Calculated properties

Within PET-OMAD-S (machine-learned potential), SrSiAs2 (I-42d) is found to have a second-order elastic constant C44 of 13.45 GPa, a Poisson's ratio (Voigt–Reuss–Hill average) of 0.366, an aggregate compressional wave velocity VP of 3.773 km/s, a transverse sound velocity vt of the polycrystalline aggregate of 1.734 km/s and a Debye temperature from elastic wave velocities of 199.3 K.
Within DFT-PBEsol, CsI3K2 (I4/mmm, No. 139) is found to have a second-order elastic constant C44 of 2.78 GPa, a Poisson's ratio (Voigt–Reuss–Hill average) of 0.297, an aggregate compressional wave velocity VP of 2.294 km/s, a transverse sound velocity vt of the polycrystalline aggregate of 1.232 km/s and a Debye temperature from elastic wave velocities of 112.7 K.
Bi2La3Se (P-3m1, No. 164) was studied in PET-OMat-S (machine-learned potential), where its second-order elastic constant C44 equals 42.73 GPa, its Poisson's ratio (Voigt–Reuss–Hill average) equals 0.283, its aggregate compressional wave velocity VP equals 3.454 km/s, its transverse sound velocity vt of the polycrystalline aggregate equals 1.900 km/s and its Debye temperature from elastic wave velocities equals 194.7 K.
Au2PtZn (P4mm, No. 99) was studied in PET-OMAD-S (machine-learned potential), where its second-order elastic constant C44 equals 45.00 GPa and its Poisson's ratio (Voigt–Reuss–Hill average) equals 0.415.
Cu3ScAl2SiSe8 (P-4) was studied in PET-OMat-S (machine-learned potential), where its second-order elastic constant C44 equals 26.53 GPa, its maximum phonon frequency at Γ (simulation cell) equals 404.7 cm^-1, its energy relative to the composition-weighted average of Cu3Sc3SiSe8 and Cu3Al3SiSe8 in their P-4 forms equals 4.257 meV atom⁻¹, its Poisson's ratio (Voigt–Reuss–Hill average) equals 0.326, its aggregate compressional wave velocity VP equals 4.147 km/s and its transverse sound velocity vt of the polycrystalline aggregate equals 2.108 km/s.
CsLaTe2 (R3m, No. 160) was studied in SevenNet-0 (machine-learned potential), where its second-order elastic constant C44 equals 5.83 GPa, its Poisson's ratio (Voigt–Reuss–Hill average) equals 0.330, its aggregate compressional wave velocity VP equals 2.402 km/s, its transverse sound velocity vt of the polycrystalline aggregate equals 1.210 km/s and its Debye temperature from elastic wave velocities equals 113.9 K.
IrLaMgSi2 (I-4m2, No. 119) was studied in MACE-MPA-0 (machine-learned potential), where its second-order elastic constant C44 equals 77.35 GPa, its Poisson's ratio (Voigt–Reuss–Hill average) equals 0.278, its aggregate compressional wave velocity VP equals 5.248 km/s, its transverse sound velocity vt of the polycrystalline aggregate equals 2.911 km/s and its Debye temperature from elastic wave velocities equals 363.1 K.
Within PET-OMAD-S (machine-learned potential), Ca4GeTe5 (I4, No. 79) is found to have a second-order elastic constant C44 of 16.68 GPa, a maximum phonon frequency at Γ (simulation cell) of 185.6 cm^-1, a Poisson's ratio (Voigt–Reuss–Hill average) of 0.226, an aggregate compressional wave velocity VP of 3.856 km/s, a transverse sound velocity vt of the polycrystalline aggregate of 2.295 km/s and a Debye temperature from elastic wave velocities of 242.4 K.
Within DFT-HSE06, La2Ni2O5 (P4_2/m, No. 84) is found to have a second-order elastic constant C44 of 47.92 GPa, a Poisson's ratio (Voigt–Reuss–Hill average) of 0.311, an aggregate compressional wave velocity VP of 5.833 km/s, a transverse sound velocity vt of the polycrystalline aggregate of 3.057 km/s and a Debye temperature from elastic wave velocities of 432.3 K.
Within DFT-PBEsol, ordered GaP0.2As0.4Sb0.4 (I-4m2, No. 119) is found to have a second-order elastic constant C44 of 46.96 GPa, a Poisson's ratio (Voigt–Reuss–Hill average) of 0.249, an empirically estimated Vickers hardness of 5.722 GPa, an aggregate compressional wave velocity VP of 4.638 km/s, a transverse sound velocity vt of the polycrystalline aggregate of 2.681 km/s and a Debye temperature from elastic wave velocities of 305.7 K.
Hf3N3Zr (R3m, No. 160) was studied in SevenNet-0 (machine-learned potential), where its second-order elastic constant C44 equals 49.51 GPa, its Poisson's ratio (Voigt–Reuss–Hill average) equals 0.363, its aggregate compressional wave velocity VP equals 4.745 km/s, its transverse sound velocity vt of the polycrystalline aggregate equals 2.203 km/s and its Debye temperature from elastic wave velocities equals 310.3 K.
Within PET-MAD-S 1.6 (machine-learned potential), MgSc2B6 (P6/mmm) is found to have a second-order elastic constant C44 of 124.0 GPa, a Poisson's ratio (Voigt–Reuss–Hill average) of 0.135, an aggregate compressional wave velocity VP of 10.15 km/s, a transverse sound velocity vt of the polycrystalline aggregate of 6.593 km/s and a Debye temperature from elastic wave velocities of 1004 K.
Within PET-OMAD-S (machine-learned potential), Ga4Rh5Ti (P4/mmm, No. 123) is found to have a second-order elastic constant C44 of 83.91 GPa, a Poisson's ratio (Voigt–Reuss–Hill average) of 0.345, an aggregate compressional wave velocity VP of 5.212 km/s, a transverse sound velocity vt of the polycrystalline aggregate of 2.534 km/s and a Debye temperature from elastic wave velocities of 355.4 K.
Within PET-OMat-S (machine-learned potential), InMg4Pd3 (P4/mmm, No. 123) (remark: doubtful: it relaxed to a cell whose proportions differ from the given one's by over 8%) is found to have a second-order elastic constant C44 of 50.61 GPa and a Poisson's ratio (Voigt–Reuss–Hill average) of 0.343.
Within PET-OMat-S (machine-learned potential), CuTaZn2 (P4mm, No. 99) is found to have a second-order elastic constant C44 of 90.29 GPa, a Poisson's ratio (Voigt–Reuss–Hill average) of 0.296, an aggregate compressional wave velocity VP of 4.300 km/s, a transverse sound velocity vt of the polycrystalline aggregate of 2.316 km/s and a Debye temperature from elastic wave velocities of 314.2 K.
Fe3Ga2 (R-3m) was studied in PET-OMat-S (machine-learned potential), where its second-order elastic constant C44 equals 41.02 GPa, its Poisson's ratio (Voigt–Reuss–Hill average) equals 0.331, its aggregate compressional wave velocity VP equals 4.658 km/s, its transverse sound velocity vt of the polycrystalline aggregate equals 2.342 km/s and its Debye temperature from elastic wave velocities equals 335.6 K.